First-principles data

orthorhombic hafnium nickel germanide (Hf3NiGe2) [Pnma, No. 62], (001)-oriented surface, 10.2 Å film; HSE; calculated band gap Eg: 0.00 eV
Y6BS5 [C2/m]; GGA-PBEsol (remark: without LO-TO splitting); highest phonon wavenumber at q = 0 (without LO–TO splitting): 454 cm⁻¹
orthorhombic B5N4As [Imm2, No. 44], Al-on-B substitution (next to 3 N), 1 in 25; HSE (remark: doubtful: the cell isn't fully relaxed); electronic DOS in a window of about ±0.4 eV centered on the Fermi energy: 0.004 states/eV per atom
rhombohedral Sn3S4Se2 [R3, No. 146], sheet, 3 layers; HISS (remark: doubtful); ionization energy: 6.80 eV
trigonal ordered In0.125Ga0.25Al0.625N [P3m1, No. 156], neutral N vacancy (site 7 of 8), 64-atom cell; r²SCAN; total spin magnetic moment of the cell: 1 Bohr magnetons; largest on-site spin moment: 0.056 Bohr magnetons
orthorhombic Mg2Y2Cu intermetallic [Ibam, No. 72], (100)-oriented surface, 6.4 Å film; r²SCAN; surface formation energy: 1.17 J m⁻²
monoclinic Ti2Nb4Mo8AlAg [C2/m, No. 12]; HSE; enthalpy of formation: 0.10 eV/atom
tetragonal samarium ruthenium phosphide (SmRu2P2) [I4/mmm, No. 139], S-on-P substitution, 25% S; GGA-PBEsol; electronic DOS in a window of about ±0.4 eV centered on the Fermi energy: 1.784 states/eV per atom; near-EF spin polarization: 77.72 %; total spin magnetic moment of the cell: 11.67 Bohr magnetons; largest on-site spin moment: 5.633 Bohr magnetons
tetragonal VRuCoGa intermetallic [P4mm, No. 99], (110)-oriented surface, 6.3 Å film; GGA-PBEsol; work function: 4.92 eV
tetragonal Ir5Rh4 intermetallic [I4/mmm, No. 139], (100)-oriented surface, 12.1 Å film; HISS; calculated band gap Eg: 0.00 eV
tetragonal potassium platinum gold oxide (K5PtAuO2) [P4/mmm, No. 123]; HSE; calculated largest spacing between adjacent energy levels near the Fermi level: 0.748 eV; calculated HOMO-LUMO gap: 0.748 eV
tetragonal IrNi6Cu intermetallic [P4/mmm, No. 123]; r²SCAN; electronic DOS in a window of about ±0.4 eV centered on the Fermi energy: 1.030 states/eV per atom; near-EF spin polarization: -47.91 %; largest on-site spin moment: 0.874 Bohr magnetons
monoclinic ordered GaTeBr0.5I0.5 [Cm, No. 8], neutral Te antisite on the I site, 36-atom cell; vdW-DF2; total spin magnetic moment of the cell: 1.013 Bohr magnetons; largest on-site spin moment: 0.358 Bohr magnetons
cubic NiCuAl2 intermetallic [Fm-3m, No. 225], (110)-oriented surface, 6.2 Å film; HSE (remark: doubtful: it includes the strain energy of another functional's geometry); surface formation energy: 1.43 J m⁻²
cubic CoPSe(001) surface [P2_13, No. 198], 13.8 Å film; DFT-LDA (remark: doubtful: it includes the strain energy of another functional's geometry); surface formation energy: 1.36 J m⁻²
W2Mo2STe7 [P3m1]; PBEsol+DMFT; largest paramagnetic-state d-shell local moment at long times: 0.000 Bohr magnetons; max. instantaneous d moment: 1.778 Bohr magnetons
OsTlO3 [R-3]; HSE; calculated largest spacing between adjacent energy levels near the Fermi level: 0.274 eV
orthorhombic SrIrIn2Ga2 intermetallic [Pmma, No. 51], (001)-oriented surface, 7.3 Å film; HSE; work function: 3.12 eV
rhombohedral lithium bismuth zirconium oxide (LiBiZr2O6) [R3, No. 146]; r2SCAN0; calculated largest spacing between adjacent energy levels near the Fermi level: 5.286 eV; calculated HOMO-LUMO gap: 5.286 eV
trigonal Au3Ag3In2 intermetallic [P3m1, No. 156], (11-20)-oriented surface, 7.4 Å film; r²SCAN; work function: 4.32 eV
Lu4S5O3 [Cm]; MACE-MPA-0+D3(BJ) (machine-learned potential); Hill-averaged shear modulus GH: 26.42 GPa; Young's modulus (Voigt–Reuss–Hill average): 71.30 GPa; highest phonon frequency at q = 0 for the cell used in the calculation: 799.7 cm⁻¹; Poisson's ratio from the Hill-averaged bulk and shear moduli: 0.350; polycrystalline longitudinal sound velocity: 4.095 km/s; transverse wave speed cT in a polycrystalline solid: 1.970 km/s
monoclinic ordered Sn0.5Ge0.5S0.25Se1.75 [Pm, No. 6], Al-on-Ge substitution (next to 2 S and 4 Se), 1 in 4; HSE06+D3(BJ) (remark: doubtful: it includes the strain energy of another functional's geometry); substitution energy: -1.34 eV
monoclinic barium strontium tungsten oxide (Ba2SrWO6) [C2/m, No. 12], (010)-oriented surface, 6.0 Å film; HSE; mean nearest-neighbor separation: 2.094 Å; vertical distance between the film's topmost and bottommost nuclei: 4.920 Å; minimum distance between any two atoms: 1.799 Å
cubic plutonium sulfide (PuS) [Fm-3m, No. 225], N-on-S substitution, 1 in 16; GGA-PBEsol; electronic DOS in a window of about ±0.4 eV centered on the Fermi energy: 2.628 states/eV per atom; near-EF spin polarization: 87.23 %; total spin magnetic moment of the cell: 87.67 Bohr magnetons; largest on-site spin moment: 4.788 Bohr magnetons
Sc2Se3 [C2/c], Ti substituting for Sc (site 1 of 2), 1 in 12; r²SCAN; lattice parameter a: 6.696 Å; unit-cell parameter b: 11.49 Å; lattice constant c: 6.611 Å; mean dopant–neighbour distance over the 6 closest atoms: 2.648 Å; ΔV_atom/V_atom: -1.050 %
rhombohedral Pt3Ag2 intermetallic [R-3m, No. 166], (10-11)-oriented surface, 9.6 Å film; r²SCAN; work function: 4.99 eV
orthorhombic Sc4N2Te3 [Pnma, No. 62], Y-on-Sc substitution (9-fold site), 1 in 16; r²SCAN; lattice parameter a: 6.861 Å; unit-cell parameter b: 11.26 Å; lattice constant c: 10.67 Å; mean dopant–neighbour distance over the 2 closest atoms: 2.188 Å; ΔV_atom/V_atom: 1.035 %
antifluorite Li2S(110) surface [Fm-3m, No. 225], 4.0 Å film; HSE06@PBE; calculated band gap Eg: 4.31 eV
rhombohedral Ag2Cu2Al3 intermetallic [R3m, No. 160], neutral Ag vacancy (next to 9 Ag and 3 Cu), 28-atom cell, from the pure elements; MS-PBEl (remark: doubtful: it includes the strain energy of another functional's geometry); E_f: 0.89 eV
triclinic Y3Sc2AlPN5 [P1, No. 1], middle pair; MS0 (remark: doubtful: it includes the strain energy of another functional's geometry); defect–defect interaction energy (negative if attractive): 0.451 eV
Ca2AsH [P4/nmm], (100) surface, 8.7 Å film; r2SCAN+rVV10; conduction band minimum below the vacuum level: 1.46 eV
orthorhombic indium aluminum oxide (InAlO3) [Pnma, No. 62], (100)-oriented surface, 5.2 Å film; GGA-PBEsol; surface formation energy: 1.38 J m⁻²